Simulation summary

r2SCAN+rVV10 run on zero-bias (short-circuit) FE-ZrO2(001) (Pca2_1) capacitor with two SrO-terminated SrVO3(001) contacts, thickness 8 cation planes, electrode cubic perovskite SrVO3 matched to the film lattice, ideal abrupt monodomain model, polarization measured from the cubic fluorite reference (remark: the same calculation in HSE06 missed its lab check; the electrode is strained by up to 6.3%; sensitive to spin) finished: electron barrier height for polarization directed away from the interface = 1.44 eV, electron barrier Φe at the interface with positive bound polarization charge = 2.01 eV, hole injection barrier at the electrode from which the polarization points away = 2.96 eV, hole SBH at the interface on the head side of the polarization vector = 2.39 eV
r2SCAN+rVV10 run on ferroelectric t-PbZr0.5Ti0.5O3(001) (P4mm) between (001)-oriented chromium plates with no voltage across them, 16 cation planes thick, ending in (Zr,Ti)O2 below and PbO above, ordered alloy, bcc Cr strained to fit the film, abrupt single-domain model, polarized away from the top interface (remark: the same calculation in HSE06 missed its lab check; sensitive to spin; carriers spilled into the film in r2SCAN+rVV10, so barriers and fields reflect a pinned band edge, not the interface; electrons in the film probably pin an interface's barrier) finished: electron barrier height for polarization directed away from the interface = 0.15 eV, electron barrier Φe at the interface with positive bound polarization charge = -0.06 eV, hole injection barrier at the electrode from which the polarization points away = 2.65 eV, hole SBH at the interface on the head side of the polarization vector = 2.87 eV
PBEsol on r2SCAN+rVV10 geometries run on wurtzite ZnO(0001) thin-film capacitor with its top and bottom Ag(111) electrodes shorted together, tFE = 8 cation layers, Ag (FCC) strained to match the FE, single domain, abrupt metal/FE interfaces (remark: the same calculation in HSE06 missed its lab check; sensitive to the k-mesh; a band edge is near the Fermi level in r2SCAN+rVV10, so carriers may spill into the film) finished: electron barrier height for polarization directed away from the interface = -0.28 eV, electron barrier Φe at the interface with positive bound polarization charge = -0.56 eV, hole injection barrier at the electrode from which the polarization points away = 0.99 eV, hole SBH at the interface on the head side of the polarization vector = 1.27 eV
PBEsol with a finer k-mesh on r2SCAN+rVV10 geometries run on capacitor at V = 0 (film: wurtzite Al0.86Sc0.14N (0001), both electrodes: TaN (111) with Ta termination), monodomain ordered-alloy ferroelectric (zigzag minority-cation chains) 8 cation layers thick, B1 TaN constrained to its in-plane lattice, abrupt interfaces (remark: the same calculation in HSE06 missed its lab check; an electrode reconstructed) finished: electron barrier height for polarization directed away from the interface = 1.51 eV, electron barrier Φe at the interface with positive bound polarization charge = 1.68 eV, hole injection barrier at the electrode from which the polarization points away = 1.86 eV, hole SBH at the interface on the head side of the polarization vector = 1.69 eV
LDA on r2SCAN+rVV10 geometries run on a shorted capacitor of wurtzite Al0.67Sc0.33N (0001) between Mo(110) electrodes, 8 cation planes thick, ordered alloy with zigzag chains of the rarer cation, bcc Mo strained to fit the film, single domain, with In in place of all the outermost cations at its top interface, polarized toward the top interface (remark: the same calculation in HSE06 missed its lab check; an interface reacted) finished: electron barrier height for polarization directed away from the interface = 0.62 eV, electron barrier Φe at the interface with positive bound polarization charge = 0.81 eV, hole injection barrier at the electrode from which the polarization points away = 2.08 eV, hole SBH at the interface on the head side of the polarization vector = 1.90 eV
LDA on r2SCAN+rVV10 geometries run on short-circuited Ru(0001)/Hf0.5Zr0.5O2(111)/Ru(0001) capacitor with a polar Pca2_1 film, 6 cation monolayers, chemically ordered alloy, epitaxially strained hcp Ru, ideal abrupt monodomain, nonpolar reference cubic fluorite, Al substituted for the electrode metal in the plane next to the film at the top interface, P pointing into the top interface (remark: the same calculation in HSE06 missed its lab check) finished: electron barrier height for polarization directed away from the interface = 1.40 eV, electron barrier Φe at the interface with positive bound polarization charge = 1.07 eV, hole injection barrier at the electrode from which the polarization points away = 2.55 eV, hole SBH at the interface on the head side of the polarization vector = 2.89 eV
PBEsol on r2SCAN+rVV10 geometries run on slab of Pca2_1 Hf0.5Zr0.5O2(111) in contact on both sides with the (111) surface of short-circuited iridium electrodes, 6 cation planes thick, ordered alloy, fcc Ir strained to fit the film, abrupt single-domain model, polarization counted from cubic fluorite, with 1/2 N added for each outermost cation at its top interface, polarized away from the top interface (remark: the same calculation in HSE06 missed its lab check) finished: electron barrier height for polarization directed away from the interface = 2.47 eV, electron barrier Φe at the interface with positive bound polarization charge = 2.01 eV, hole injection barrier at the electrode from which the polarization points away = 1.54 eV, hole SBH at the interface on the head side of the polarization vector = 2.00 eV
PBEsol on r2SCAN+rVV10 geometries run on a shorted capacitor of tetragonal (P4mm) PbTiO3 (001) between Pt(001) electrodes, 17 cation planes thick, ending in TiO2, fcc Pt strained to fit the film, abrupt single-domain model, with Al in place of all the outermost cations at its top interface, polarized toward the top interface (remark: the same calculation in HSE06 missed its lab check; carriers spilled into the film in r2SCAN+rVV10, so barriers and fields reflect a pinned band edge, not the interface) finished: electron barrier height for polarization directed away from the interface = 0.60 eV, electron barrier Φe at the interface with positive bound polarization charge = -0.16 eV, hole injection barrier at the electrode from which the polarization points away = 1.06 eV, hole SBH at the interface on the head side of the polarization vector = 1.82 eV
HSE06 band edges on the r2SCAN+rVV10 line-up run on short-circuited Mo(110)/HfO2(001)/Mo(110) capacitor with a polar Pca2_1 film, 8 cation planes thick, bcc Mo strained to fit the film, abrupt single-domain model, polarization counted from cubic fluorite, with 1 O added for each outermost cation at its top interface, polarized away from the top interface (remark: this method missed its lab check) finished: electron barrier height for polarization directed away from the interface = 2.75 eV, electron barrier Φe at the interface with positive bound polarization charge = 2.74 eV, hole injection barrier at the electrode from which the polarization points away = 3.38 eV, hole SBH at the interface on the head side of the polarization vector = 3.39 eV
PBEsol with a finer k-mesh on r2SCAN+rVV10 geometries run on (001)-oriented SrVO3/P4mm-PbZr0.5Ti0.5O3/SrVO3 heterostructure with SrO-terminated electrodes under short-circuit boundary conditions, 17-cation-plane film ending in (Zr,Ti)O2, chemically ordered alloy, cubic perovskite SrVO3 lattice-matched to the film, atomically abrupt single-domain model (remark: the same calculation in HSE06 missed its lab check; sensitive to spin; carriers spilled into the film in r2SCAN+rVV10, so barriers and fields reflect a pinned band edge, not the interface) finished: electron barrier height for polarization directed away from the interface = 1.38 eV, electron barrier Φe at the interface with positive bound polarization charge = -0.26 eV, hole injection barrier at the electrode from which the polarization points away = 1.05 eV, hole SBH at the interface on the head side of the polarization vector = 2.68 eV
r2SCAN+rVV10 run on polar Pca2_1 ZrO2(001) slab between two WSi2(110) electrodes held at the same potential, 8 cation planes thick, tetragonal WSi2 strained to fit the film, abrupt single-domain model, polarization counted from cubic fluorite (remark: the same calculation in HSE06 missed its lab check; the electrode is strained by up to 7.2%) finished: electron barrier height for polarization directed away from the interface = 1.23 eV, electron barrier Φe at the interface with positive bound polarization charge = 2.29 eV, hole SBH at the interface on the head side of the polarization vector = 2.13 eV
TASK on r2SCAN+rVV10 geometries run on a shorted capacitor of polar (Pca21) Hf0.5Zr0.5O2 (001) on Ti-ended TiN(111) and under RuAl(110), 8 cation planes thick, ordered alloy, rock-salt TiN and CsCl-type RuAl strained to fit the film, abrupt single-domain model, polarization counted from cubic fluorite, polarized away from the top interface (remark: the same calculation in HSE06 missed its lab check; the film became distorted at an interface) finished: electron barrier height for polarization directed away from the interface = 1.83 eV, electron barrier Φe at the interface with positive bound polarization charge = 0.51 eV, hole injection barrier at the electrode from which the polarization points away = 3.46 eV, hole SBH at the interface on the head side of the polarization vector = 4.78 eV